Calculated properties

When Sc2CO (R-3m) is calculated with r²SCAN, the relative change in cell parameter a (%) for a relative volume change of 1% is 0.33 and the % change in c per 1% change in cell volume is 0.35. When layered perovskite In2La2BaO7 is calculated with r²SCAN, the relative change in cell parameter a (%) for a relative volume change of 1% is 0.32 and the % change in c per 1% change in cell volume is 0.35.